Formula; Case; Theory; Remark; C_Q(¹⁷O) [MHz]
amorphous Ga-Zn-O with Ga:Zn = 1:1; "O atom (bonded to 2 Ga and 2 Zn; to 1 Ga and 2 Zn without the defect; 3.90 Å from the defect) at an O vacancy holding two H (charge 0; as two H on metals; the missing O was bonded to 2 Ga and 1 Zn; nearest metals Ga at 1.8 Å, Zn at 2.0 Å, Zn at 3.0 Å, Zn at 3.1 Å and Ga at 3.2 Å)"; HSE06 on r2SCAN geometries; "such values missed their lab check; a learned potential made the glass; includes a lasting rearrangement of the glass"; -4.01
amorphous phase of In-Ga-Zn-O with 10:1:1 cation stoichiometry; "O atom (bonded to 3 In; 3.01 Å from the defect) at interstitial H (charge -1; as a hydroxyl; nearest metals In at 2.7 Å, In at 2.8 Å, In at 2.8 Å, In at 3.0 Å and In at 3.0 Å)"; HSE06 on r2SCAN geometries; "such values missed their lab check; a learned potential made the glass; metals trap two of the electrons, and in HSE06 such forms are almost never as stable as charge +1; includes a lasting rearrangement of the glass"; 5.11
amorphous Ga-Zn-O with Ga:Zn = 5:1; "O atom (bonded to 2 Ga and 1 Zn; 2.93 Å from the defect) at two interstitial H from a split H2 (charge 0; as one H on metal and a hydroxyl; the metals nearest to either H are Ga at 1.6 Å, Ga at 2.4 Å, Ga at 2.5 Å, Zn at 2.8 Å and Ga at 3.0 Å)"; HSE06 on r2SCAN geometries; "such values missed their lab check; a learned potential made the glass"; 4.46
amorphous phase of In-Ga-Zn-O with 1:3:6 cation stoichiometry; O atom (bonded to 3 Ga at 1.85 to 1.88 Å), defect-free, melt-quenched sample 8; r2SCAN with semicore states; "such values missed their lab check; a learned potential made the glass"; 5.84